compound, symmetry, functional, result
Ca2Pt3Al4Si, "P-4m2, #115", r²SCAN, DOS(EF) (with SOC) 0.41 per eV per atom; cohesive energy with SOC 4.76 eV per atom
La3RhIr, "C2/m, #12", r²SCAN, DOS(EF) (with SOC) 0.62 per eV per atom; cohesive energy with SOC 5.33 eV per atom
Mn2TaTe6, "C2/m, #12", r2SCAN+rVV10, DOS(EF) (with SOC) 0.38 per eV per atom
Ca5PtGe2, "I4/mcm, #140", r²SCAN, DOS(EF) (with SOC) 0.31 per eV per atom
Pd2Ag8Au, "C2/m, #12", r²SCAN, DOS(EF) (with SOC) 0.28 per eV per atom
ScHfAu, "C2/m, #12", r²SCAN, DOS(EF) (with SOC) 0.72 per eV per atom
Ir2NiGa, "P4/mmm, #123", r²SCAN, DOS(EF) (with SOC) 0.64 per eV per atom
Fe2NiPt3, "Cmmm, #65", r²SCAN, DOS(EF) (with SOC) 0.69 per eV per atom; cohesive energy with SOC 5.16 eV per atom
ScPt2Si, "Cmcm, #63", r²SCAN, DOS(EF) (with SOC) 0.25 per eV per atom; cohesive energy with SOC 5.93 eV per atom
Ca2Sc2Bi2S, "I4/mmm, #139", r2SCAN+rVV10, DOS(EF) (with SOC) 0.74 per eV per atom
CaAg4Au, "F-43m, #216", r²SCAN, DOS(EF) (with SOC) 0.36 per eV per atom
Ca2Rh4InSn3, "P-4m2, #115", r²SCAN, DOS(EF) (with SOC) 0.47 per eV per atom
Eu3Lu2Sb3O14, "R-3m, #166", r²SCAN, DOS(EF) (with SOC) 0.66 per eV per atom
Sc3AgAl3Sn2, P-62m, r²SCAN, DOS(EF) (with SOC) 0.46 per eV per atom
La2Pt8Sn, "Amm2, #38", r²SCAN, DOS(EF) (with SOC) 0.51 per eV per atom
Ba2PtIn2, "C2/m, #12", r²SCAN, DOS(EF) (with SOC) 0.70 per eV per atom